Calculated properties

R-3m Bi2Se3(0001) on Pnnm FeP2(010) by r²SCAN+rVV10 -> work of interfacial separation 0.55 J m-2, shortest nearest-neighbour distance across the interface 2.29 Å, interfacial dipole -0.17 eV
Bi₂Te₂Se(0001) (R-3m)/SrSe(100) (Fm-3m) junction by r²SCAN+rVV10 -> work of interfacial separation 0.30 J m-2, shortest nearest-neighbour distance across the interface 3.56 Å, interfacial dipole 0.25 eV
PtS₂(0001) (P-3m1)/MgCl₂(0001) (P-3m1) junction by r²SCAN+rVV10 -> work of interfacial separation 0.25 J m-2, shortest nearest-neighbour distance across the interface 3.65 Å, interfacial dipole 0.19 eV
Ag(111)/rock salt-type ZrN(001) by r²SCAN+rVV10 -> work of separation (WoS) 1.81 J m-2, W_adh (upper limit 2 × metal surface energy) 1.81 J m-2, contact angle (CA) 63 deg, interface spacing 2.79 Å
CuGaTe₂(110) (I-42d)/LaYO₃(100) (Pnma) junction by r²SCAN+rVV10 -> work of interfacial separation 1.17 J m-2, shortest nearest-neighbour distance across the interface 1.84 Å, interfacial dipole 1.14 eV
WC(10-10) (P-6m2)/LaMg₂(100) (Fd-3m) junction by r²SCAN+rVV10 -> work of interfacial separation 3.20 J m-2, shortest nearest-neighbour distance across the interface 2.27 Å, contact potential difference 2.45 eV
Fm-3m ScSb(100) on P63/mmc Ti2GaN(10-11) by r²SCAN+rVV10 -> work of interfacial separation 1.66 J m-2, shortest nearest-neighbour distance across the interface 2.62 Å, contact potential difference 0.33 eV
Ba₃As₂O₈(0001) (R-3m)/Bi₂Se₃(0001) (R-3m) junction by r²SCAN+rVV10 -> work of interfacial separation 0.25 J m-2, shortest nearest-neighbour distance across the interface 3.36 Å, interfacial dipole -0.39 eV